Computed values

Task: estimate the r2SCAN result for cubic Zn2Mn3N (P4_132, no. 213).
Answer: shortest Mn–N bond length 2.05 Å and Zn–Zn nearest-neighbor distance 2.44 Å

Q: What does r2SCAN give for monoclinic Zn3Mo4Zr2C3 (C2/c, no. 15)?
A: The shortest Mo–C bond length is 2.06 Å, the shortest Zr–C bond length is 2.33 Å and the Zn–Zn nearest-neighbor distance is 2.67 Å.

Task: estimate the r2SCAN result for tetragonal Pt4Sr2As3 (I-4m2, no. 119).
Answer: shortest Pt–As bond length 2.42 Å and shortest Sr–As bond length 3.25 Å

Q: What does r2SCAN give for tetragonal AlInZn2La (I-4m2, no. 119)?
A: The Zn–Zn nearest-neighbor distance is 2.43 Å, the shortest Zn–Al bond length is 2.69 Å, the shortest Zn–In bond length is 2.69 Å and the shortest La–Zn bond length is 3.30 Å.

Q: What does r2SCAN give for tetragonal Li7AsN4 (P4_2/nmc, no. 137)?
A: The shortest As–N bond length is 1.83 Å and the shortest Li–N bond length is 2.05 Å.

Q: What does r2SCAN give for LaNiAu2 (Cmcm)?
A: The shortest Ni–Au bond length is 2.66 Å and the shortest La–Ni bond length is 2.82 Å.

Q: What does r2SCAN+U give for Na2PbNpCl8 (P2/m)?
A: The shortest Np–Cl bond length is 2.61 Å, the shortest Na–Cl bond length is 2.70 Å and the shortest Pb–Cl bond length is 2.77 Å.

Q: What does r2SCAN give for Ti4Fe5Zn (P4/mmm)?
A: The shortest Fe–Zn bond length is 2.55 Å and the shortest Ti–Fe bond length is 2.60 Å.